DFT results

YbMn2Pb2 [I4/mmm]
functional: MS-B86bl
remark: not the ground state; doubtful: it relaxed to a cell whose proportions differ from the given one's by over 8%; 4f moments left out
density of electronic states g(E) within roughly 0.2 eV on either side of the Fermi level: 0.505 states/eV per atom
spin polarisation in the vicinity of the Fermi level: -17.75 %
max. atomic spin moment ms: 4.054 Bohr magnetons

Sr2AgTl [P2_1/m]
functional: HSE06 hybrid DFT
density of electronic states g(E) within roughly 0.2 eV on either side of the Fermi level: 0.563 states/eV per atom

MnPtRuSn [F-43m], under 4 GPa
functional: GGA-PBEsol
density of electronic states g(E) within roughly 0.2 eV on either side of the Fermi level: 0.639 states/eV per atom
mean Fermi speed: 3.355 10⁵ m/s
spin polarisation in the vicinity of the Fermi level: -11.70 %
max. atomic spin moment ms: 3.677 Bohr magnetons

Sc2Fe4SiGeC2 [Amm2]
functional: DFT-LDA
remark: doubtful: the average over energy may be far from the value at the Fermi level itself, and can even change the other way
density of electronic states g(E) within roughly 0.2 eV on either side of the Fermi level: 0.909 states/eV per atom

La5P4Sb [C2/m], -0.5% equibiaxial strain in (001)
functional: r2SCAN meta-GGA
density of electronic states g(E) within roughly 0.2 eV on either side of the Fermi level: 0.102 states/eV per atom

Pd6AuCu [P4/mmm], uniaxial strain ε = -1.2% along [001]
functional: r2SCAN+SOC
remark: doubtful
density of electronic states g(E) within roughly 0.2 eV on either side of the Fermi level: 1.015 states/eV per atom

CoRhAu [P4/nmm]
functional: r2SCAN meta-GGA
density of electronic states g(E) within roughly 0.2 eV on either side of the Fermi level: 0.658 states/eV per atom
spin polarisation in the vicinity of the Fermi level: -41.78 %
max. atomic spin moment ms: 2.170 Bohr magnetons

Sc3Sn [Pm-3m]
functional: r2SCAN+SOC
density of electronic states g(E) within roughly 0.2 eV on either side of the Fermi level: 2.010 states/eV per atom

PbHg2Te3 [P-3m1], under 1 GPa
functional: PBEsol+D3(BJ)
density of electronic states g(E) within roughly 0.2 eV on either side of the Fermi level: 0.330 states/eV per atom

BaRuPF [P4/nmm]
functional: HSE06 hybrid DFT
density of electronic states g(E) within roughly 0.2 eV on either side of the Fermi level: 0.122 states/eV per atom

Hf4TiMo [Amm2], under 8 GPa
functional: r2SCAN+SOC
density of electronic states g(E) within roughly 0.2 eV on either side of the Fermi level: 1.061 states/eV per atom

AuCuIn2O2Se2 [P-4m2], on the lattice of AuCuBi2O2Se2
functional: WC
density of electronic states g(E) within roughly 0.2 eV on either side of the Fermi level: 0.353 states/eV per atom

Zr5S4 [I4/m], under 5 GPa
functional: r2SCAN meta-GGA
density of electronic states g(E) within roughly 0.2 eV on either side of the Fermi level: 0.635 states/eV per atom

TaNbMo8 [P4/m], -0.5% equibiaxial strain in (100)
functional: GGA-PBEsol
density of electronic states g(E) within roughly 0.2 eV on either side of the Fermi level: 0.507 states/eV per atom
E_strain: 1.110 meV atom⁻¹
average in-plane stress (σxx + σyy)/2 (tensile > 0): -2.179 GPa

TiBiO3 [Pm-3m]
functional: HSE06 hybrid DFT
density of electronic states g(E) within roughly 0.2 eV on either side of the Fermi level: 0.416 states/eV per atom

ScAuAl [P-62m], on the lattice of ScAuIn
functional: optPBE-vdW
density of electronic states g(E) within roughly 0.2 eV on either side of the Fermi level: 0.399 states/eV per atom